Calculated properties

Crystal	Symmetry	Functional	ħω_p [eV]	Root-mean-square Fermi velocity [×10⁵ m/s]	ρ·λ [×10⁻¹⁶ Ω m²]	Plasma frequency along the direction where it is lowest [eV]	Plasma frequency along the direction where it is highest [eV]	ρλ along the most favorable axis [×10⁻¹⁶ Ω m²]
Sc2Ni3Si	R-3m	r2SCAN meta-GGA	4.50	4.73	11.9	3.67	5.82	7.84
MgTi<sub>2</sub>CoIr<sub>2</sub>Ga<sub>2</sub>	P-4m2, no. 115	r2SCAN meta-GGA	2.37	2.57	24.2	2.30	2.40	23.2
RbAg4Cl7	Immm	r2SCAN+rVV10	2.65	4.19	29.9	0.22	3.27	19.9
Mg<sub>5</sub>Rh<sub>2</sub>Ag	Pbam, no. 55	r2SCAN meta-GGA	4.35	5.02	14.1	3.94	4.74	13.0
Sc<sub>3</sub>TiGa<sub>4</sub>	Pmma, no. 51	r2SCAN meta-GGA	2.71	3.61	30.2	2.39	3.04	25.6
Sc<sub>2</sub>Rh<sub>5</sub>Ge	Pbam, no. 55	r2SCAN meta-GGA	3.13	3.18	17.1	2.64	3.37	13.5
Sr<sub>3</sub>GaAlSn<sub>2</sub>	Imm2, no. 44	r2SCAN meta-GGA	2.35	4.85	45.6	1.04	2.88	28.6
Mg<sub>6</sub>In<sub>5</sub>Sn	Cmmm, no. 65	r2SCAN meta-GGA	7.94	12.4	10.3	7.67	8.28	9.74